{"formula": "diamond-cubic germanium", "sg": "Fd-3m", "case": "N_Ge–V_Ge pair, at the measured lattice, charge -2, spin 1/2, about Cs symmetry, nucleus: Ge with 4 Ge at 2.45 to 2.49 Å, 4.33 Å from the atom with the most spin, mean of 2 alike", "xc": "HSE06", "remark": "probably depends on the cell's size; sensitive to the k-mesh; the isotropic part lacks core polarization", "a_iso(⁷³Ge) [MHz]": -10.5, "b(⁷³Ge) (hyperfine tensor with A∥ = a + 2b) [MHz]": -2.11}